Q: What does DFT-HSE06 give for Cs2Cu2ZrTe4 in C222?
A: The longest distance from Zr to its first shell of neighbours is 2.724 Å.

Task: estimate the DFT-PBEsol result for Ti3SiC in Cmcm.
Answer: volume 13 Å³/atom